Computed values

Crystal  Space group  Method  Basal-plane hole effective mass [m0]  Effective mass of holes in the c direction [m0]
trigonal YAgCdCl₆  P3̄1c, No. 163  r2SCAN+rVV10  3.1  2.2